DFT results

When V<sub>3</sub>Cr<sub>2</sub>Ru intermetallic in P4/mmm, tetragonal is calculated with r²SCAN, the bare intraband plasma frequency ħω_p is 4.86 eV, the lowest principal unscreened plasma frequency is 4.36 eV, the ħω of the lowest plasmon is 10.49 eV, the solar absorptivity of the opaque material is 40 %, the daylight transmission at 10 nm thickness is 10 % and the hyperbolic window width is 0.00 eV.
We ran r²SCAN on SrRhGe3 in I4mm and found that its bare intraband plasma frequency ħω_p is 4.23 eV, its lowest principal unscreened plasma frequency is 4.00 eV, its ħω of the lowest plasmon is 15.35 eV, its −ε′/ε″ (633 nm) is 0.73, its solar absorptivity of the opaque material is 38 % and its daylight transmission at 10 nm thickness is 39 %.
When MgAgZn<sub>2</sub> intermetallic in I-4m2, tetragonal is calculated with r²SCAN, the bare intraband plasma frequency ħω_p is 7.73 eV, the lowest principal unscreened plasma frequency is 7.59 eV, the ħω of the lowest plasmon is 10.74 eV, the −ε′/ε″ (633 nm) is 0.90, the solar absorptivity of the opaque material is 20 % and the daylight transmission at 10 nm thickness is 17 %.
We ran r²SCAN on La<sub>3</sub>Ir<sub>4</sub>Ga<sub>2</sub> intermetallic in C2/m, monoclinic and found that its bare intraband plasma frequency ħω_p is 3.35 eV, its lowest principal unscreened plasma frequency is 2.25 eV, its ħω of the lowest plasmon is 12.50 eV, its −ε′/ε″ (633 nm) is 0.04, its solar absorptivity of the opaque material is 43 % and its daylight transmission at 10 nm thickness is 25 %.